[HSE06 band edges on the r²SCAN+rVV10 line-up] short-circuited TiN(111)/Hf0.5Zr0.5O2(001)/TiN(111) capacitor with a polar Pca2_1 film and Ti-terminated electrodes, film: 8 cation layers of ordered alloy, electrodes: rock-salt TiN strained to film, model: abrupt and single-domain, P reference: cubic fluorite, top interface: 1/2 F added per outermost cation, P direction: away from top (remark: this method missed its lab check): Φ_n (P pointing toward the interface) = 0.81 eV
[HSE06 band edges on the r²SCAN+rVV10 line-up] a shorted capacitor of tetragonal (P4mm) PbTiO3 (001) between Co-ended CoAl(001) electrodes, 16 cation planes thick, ending in TiO2 below and PbO above, CsCl-type CoAl strained to fit the film, abrupt single-domain model, polarized toward the top interface (remark: this method missed its lab check; carriers spilled into the film in r2SCAN+rVV10, so barriers and fields reflect a pinned band edge, not the interface): n-type Schottky barrier with polarisation pointing away from the interface = 1.34 eV, Φ_n (P pointing toward the interface) = 0.27 eV, φ_Bp at the interface where P points from the electrode into the film = 1.55 eV, hole Schottky barrier height with polarization pointing toward the interface = 2.63 eV
[RPBE on r²SCAN+rVV10 geometries] shorted capacitor of polar (Pca21) Hf0.5Zr0.5O2 (001) on Ti-ended TiN(111) and under RuAl(110), 8 cation planes thick, ordered alloy, rock-salt TiN and CsCl-type RuAl strained to fit the film, abrupt single-domain model, polarization counted from cubic fluorite, polarized away from the top interface (remark: the same calculation in HSE06 missed its lab check; the film became distorted at an interface): n-type Schottky barrier with polarisation pointing away from the interface = 1.35 eV, Φ_n (P pointing toward the interface) = 0.30 eV, φ_Bp at the interface where P points from the electrode into the film = 2.76 eV, hole Schottky barrier height with polarization pointing toward the interface = 3.80 eV
[TASK on r²SCAN+rVV10 geometries] P4mm PbTiO3(001) ferroelectric capacitor with SrO-terminated SrRuO3(001) top and bottom electrodes in short circuit, 17 cation planes thick, ending in TiO2, cubic perovskite SrRuO3 strained to fit the film, abrupt single-domain model, with Nb in place of all the outermost cations at its top interface, polarized away from the top interface, reached by spontaneous reversal from the opposite polarity (remark: the same calculation in HSE06 missed its lab check; sensitive to the k-mesh; carriers spilled into the film in r2SCAN+rVV10, so barriers and fields reflect a pinned band edge, not the interface; electrons in the film probably pin an interface's barrier): n-type Schottky barrier with polarisation pointing away from the interface = 0.35 eV, Φ_n (P pointing toward the interface) = -0.31 eV, φ_Bp at the interface where P points from the electrode into the film = 2.16 eV, hole Schottky barrier height with polarization pointing toward the interface = 2.82 eV
[r²SCAN+rVV10] zero-bias MIM junction of FE Hf0.5Zr0.5O2(001) (Pca2_1) with Mo(110) on both sides, 8 cation planes thick, ordered alloy, bcc Mo strained to fit the film, abrupt single-domain model, polarization counted from cubic fluorite, with Zn in place of all the outermost cations and 1 O removed for each outermost cation at its top interface, polarized away from the top interface (remark: the same calculation in HSE06 missed its lab check): n-type Schottky barrier with polarisation pointing away from the interface = 2.40 eV, Φ_n (P pointing toward the interface) = 1.38 eV, φ_Bp at the interface where P points from the electrode into the film = 2.23 eV, hole Schottky barrier height with polarization pointing toward the interface = 3.25 eV
[RPBE on r²SCAN+rVV10 geometries] CoAl/Hf0.5Zr0.5O2/CoAl capacitor (polar Pca2_1 (001) film, (110) electrodes, short-circuited), thickness = 8 cation planes, ordered alloy configuration, misfit strain applied to the CsCl-type CoAl electrodes, abrupt interfaces and a single domain assumed, polarization w.r.t. nonpolar cubic fluorite (remark: the same calculation in HSE06 missed its lab check; the electrode is strained by up to 6.9%; sensitive to spin): n-type Schottky barrier with polarisation pointing away from the interface = 1.11 eV, Φ_n (P pointing toward the interface) = 2.22 eV, hole Schottky barrier height with polarization pointing toward the interface = 1.95 eV
[PBEsol on r²SCAN+rVV10 geometries] a shorted capacitor of polar (Pca21) Hf0.5Zr0.5O2 (111) between Rh(111) electrodes, 6 cation planes thick, ordered alloy, fcc Rh strained to fit the film, abrupt single-domain model, polarization counted from cubic fluorite, with 1/2 O removed and 1/2 N added for each outermost cation at its top interface, polarized away from the top interface (remark: the same calculation in HSE06 missed its lab check): n-type Schottky barrier with polarisation pointing away from the interface = 1.61 eV, Φ_n (P pointing toward the interface) = 1.90 eV, φ_Bp at the interface where P points from the electrode into the film = 2.41 eV, hole Schottky barrier height with polarization pointing toward the interface = 2.13 eV
[RPBE on r²SCAN+rVV10 geometries] zero-bias MIM junction of FE HfO2(001) (Pca2_1) with W(110) on both sides, 8 cation planes thick, bcc W strained to fit the film, abrupt single-domain model, polarization counted from cubic fluorite, with 1/2 H added for each outermost cation at its top interface, polarized away from the top interface (remark: the same calculation in HSE06 missed its lab check): n-type Schottky barrier with polarisation pointing away from the interface = 1.87 eV, Φ_n (P pointing toward the interface) = 2.17 eV, φ_Bp at the interface where P points from the electrode into the film = 2.71 eV, hole Schottky barrier height with polarization pointing toward the interface = 2.41 eV
[PBEsol with a finer k-mesh on r²SCAN+rVV10 geometries] tetragonal P4mm BaTiO3(001) ferroelectric capacitor with Pt(001) electrodes under short-circuit boundary conditions, 25 cation planes thick, BaO-terminated, fcc Pt electrodes strained to the film, abrupt single-domain model (remark: the same calculation in HSE06 missed its lab check): n-type Schottky barrier with polarisation pointing away from the interface = 0.46 eV, Φ_n (P pointing toward the interface) = 0.94 eV, φ_Bp at the interface where P points from the electrode into the film = 1.37 eV, hole Schottky barrier height with polarization pointing toward the interface = 0.89 eV
[PBEsol on r²SCAN+rVV10 geometries] short-circuited Re(0001)/wurtzite Ga0.67Sc0.33N(0001)/Re(0001) capacitor, 8 cation layers thick, ordered alloy with zigzag minority-cation chains, hcp Re strained to match the film, single domain (remark: the same calculation in HSE06 missed its lab check; an interface reacted): n-type Schottky barrier with polarisation pointing away from the interface = 1.31 eV, Φ_n (P pointing toward the interface) = 1.44 eV, φ_Bp at the interface where P points from the electrode into the film = 1.69 eV, hole Schottky barrier height with polarization pointing toward the interface = 1.56 eV
[TASK on r²SCAN+rVV10 geometries] short-circuited Ru(0001)/wurtzite AlN(0001)/Ru(0001) capacitor, 8 cation planes thick, hcp Ru strained to fit the film, abrupt single-domain model, with 2/3 N added for each outermost cation at its top interface, polarized away from the top interface (remark: the same calculation in HSE06 missed its lab check): n-type Schottky barrier with polarisation pointing away from the interface = 2.57 eV, Φ_n (P pointing toward the interface) = 3.95 eV, φ_Bp at the interface where P points from the electrode into the film = 3.47 eV, hole Schottky barrier height with polarization pointing toward the interface = 2.08 eV
[PBEsol on r²SCAN+rVV10 geometries] (0001)-oriented wurtzite Al0.67Sc0.33N between short-circuited titanium-terminated TiN(111) electrodes, film 8 cation planes thick, ordered alloy, zigzag chains of the rarer cation, NaCl-structure TiN coherently strained to the film, abrupt single-domain model, Ta-substituted first metal plane of the top electrode, P toward the top interface (remark: the same calculation in HSE06 missed its lab check; the electrode is strained by up to 5.6%): n-type Schottky barrier with polarisation pointing away from the interface = 0.51 eV, Φ_n (P pointing toward the interface) = 1.33 eV, φ_Bp at the interface where P points from the electrode into the film = 2.38 eV, hole Schottky barrier height with polarization pointing toward the interface = 1.56 eV
[PBEsol with a finer k-mesh on r²SCAN+rVV10 geometries] short-circuited ZrB2(0001)/ZrO2(001)/ZrB2(0001) capacitor with a polar Pca2_1 film and Zr-terminated electrodes, single-domain film of 8 cation layers, sharp interfaces, ZrB2 (AlB2 structure) strained to the film lattice, P relative to cubic fluorite (remark: the same calculation in HSE06 missed its lab check; the film became distorted at an interface): n-type Schottky barrier with polarisation pointing away from the interface = 0.75 eV, Φ_n (P pointing toward the interface) = 0.34 eV, φ_Bp at the interface where P points from the electrode into the film = 3.07 eV, hole Schottky barrier height with polarization pointing toward the interface = 3.48 eV
[PBEsol with a finer k-mesh on r²SCAN+rVV10 geometries] tetragonal P4mm PbTiO3(001) ferroelectric capacitor with Pt(001) electrodes under short-circuit boundary conditions, 17 cation planes (TiO2 termination), fcc Pt in-plane strained to match the film, abrupt single-domain, top-side terminal cations entirely replaced by Al, P up with the top interface on its head side (remark: the same calculation in HSE06 missed its lab check; carriers spilled into the film in r2SCAN+rVV10, so barriers and fields reflect a pinned band edge, not the interface): n-type Schottky barrier with polarisation pointing away from the interface = 0.64 eV, Φ_n (P pointing toward the interface) = -0.08 eV, φ_Bp at the interface where P points from the electrode into the film = 1.03 eV, hole Schottky barrier height with polarization pointing toward the interface = 1.75 eV
[spin-polarized r²SCAN+rVV10 on geometries relaxed without spin] tetragonal-phase (P4mm) PbTiO3 (001) capacitor with a SrO-ended SrRuO3(001) lower electrode and a SrO-ended SrMoO3(001) upper electrode, shorted, 17 cation planes thick, ending in TiO2, cubic perovskite SrRuO3 and cubic perovskite SrMoO3 strained to fit the film, abrupt single-domain model, polarized away from the top interface, reached by spontaneous reversal from the opposite polarity (remark: the same calculation in HSE06 missed its lab check; carriers spilled into the film in r2SCAN+rVV10, so barriers and fields reflect a pinned band edge, not the interface): n-type Schottky barrier with polarisation pointing away from the interface = 0.80 eV, Φ_n (P pointing toward the interface) = -0.33 eV, φ_Bp at the interface where P points from the electrode into the film = 1.18 eV, hole Schottky barrier height with polarization pointing toward the interface = 2.30 eV